DFT results

LiCN4H2O in P-1 was studied in rVV10, where its volume per atom equals 10.1 Å^3/atom.

BaZnSeS in P2/m was studied in MACE-MPA-0 (machine-learned potential), where its volume per atom equals 34.9 Å^3/atom.

Cu3GeO4 in Pmn2_1 was studied in r²SCAN, where its volume per atom equals 11.5 Å^3/atom.

Cs3Au2Br in P4/mmm was studied in r²SCAN, where its volume per atom equals 39.8 Å^3/atom.

Within PBEsol, Sc5AgSe8 in F-43m is found to have a volume per atom of 24.6 Å^3/atom.

CoRh2Se2S2 in Imma was studied in r²SCAN, where its volume per atom equals 17.1 Å^3/atom.

Within MACE-MPA-0 (machine-learned potential), EuAgCuGe2 in F222 is found to have a volume per atom of 19.9 Å^3/atom.

Within HSE06, Cs3TlCd2Ti2O8 in P-4 is found to have a volume per atom of 20.0 Å^3/atom.